Calculated properties

1. RbLi2Cd2F7 (I4/mmm): r²SCAN hole eff. mass (ab plane) 0.71 m_e
2. NiAu2GeO4 (P2/m): r²SCAN+U principal EFG component Vzz at the Ni site 3.01 ×10²¹ V/m², Ni quadrupolar asymmetry parameter ηQ 0.06, magnitude of e²qQ/h at the Ni site 11.8 MHz, highest-frequency Ni NQR line 5.90 MHz, principal EFG component Vzz at the Ge site -8.63 ×10²¹ V/m², Ge quadrupolar asymmetry parameter ηQ 0.64
3. Mg6NiFeO8 (Pmmm): r²SCAN+U magnetic moment 0.00 Bohr magnetons per atom
4. NdNi2B2C (I4/mmm): r²SCAN color coordinate L* 75, CIELAB a* 0.00, yellowness (b*) -4, chroma (C*ab) 4
5. MnNiPd3 (Cmcm): r²SCAN principal EFG component Vzz at the Mn site -1.01 ×10²¹ V/m², Mn quadrupolar asymmetry parameter ηQ 0.42, magnitude of e²qQ/h at the Mn site 8.04 MHz, highest-frequency Mn NQR line 2.34 MHz, principal EFG component Vzz at the Ni site 5.71 ×10²¹ V/m², Ni quadrupolar asymmetry parameter ηQ 0.29
6. BiMg2AlO6 (R3): r²SCAN conduction-band effective mass 0.48 m_e
7. Th3Al2C2 (I4/mmm): r²SCAN Th 6d partial density of states at the Fermi level per eV per Th atom 0.33, Th 5f partial density of states at the Fermi level per eV per Th atom 0.13, Al 3p partial density of states at the Fermi level per eV per Al atom 0.15, C 2p partial density of states at the Fermi level per eV per C atom 0.10
8. CaPdGa2Ge (Imm2): r²SCAN volume-specific absorption cross-section σ_abs/V of a small sphere in H₂O (400–700 nm) 13 μm²/μm³, volume-specific absorption cross-section σ_abs/V of a small sphere in H₂O (700–1350 nm) 7.2 μm²/μm³